With PBEsol on HSE06 geometries, we obtain for a Ni(Si) center in 3C-SiC (3C polytype, charge -1, spin 3/2, about Td symmetry, nucleus: Si with 4 C at 1.85 to 1.90 Å, 3.07 Å from the atom with the most spin, mean of 12 alike) (remark: the isotropic part lacks core polarization) an isotropic ²⁹Si hyperfine coupling a of -0.88 MHz and an axial ²⁹Si hyperfine coupling b (A∥ = a + 2b) of -0.38 MHz.
With HSE, we obtain for the Au(Si)–Na(i) pair in diamond cubic Si [Fd-3m] (charge -1, spin 1/2, about C1 symmetry, nucleus: Si with 4 Si at 2.35 to 2.36 Å, 5.89 Å from the atom with the most spin) (remark: the isotropic part lacks core polarization) an isotropic ²⁹Si hyperfine coupling a of -22.2 MHz and an axial ²⁹Si hyperfine coupling b (A∥ = a + 2b) of -3.71 MHz.